DFT results

At the r²SCAN on r²SCAN+rVV10 geometries level, an F atom (bonded to Mo; one of 2 alike) of intact adsorbed MoF6 on adsorbate-free Mo(110) (coverage 0.89 per nm²) (remark: at best metastable, as a reacted form is lower; a charge-transfer final state, so the main line may lie higher) shows a Bader charge of F (with the core hole, counting its charge) of 0.02 e and an adsorbate's gain of Bader electrons with the core hole (which overstates the charge transfer) of 0.79. At the HSE06-D3(BJ) on r²SCAN+rVV10 geometries level, a single CH₄ molecule on freestanding graphene with a pore formed by removing one six-carbon ring and capping each of the 6 edge atoms with one H (remark: r2SCAN+rVV10 missed its lab check on the few such cases measured) shows an adsorption energy (in its physisorption well, negative if bound) of -0.174 eV.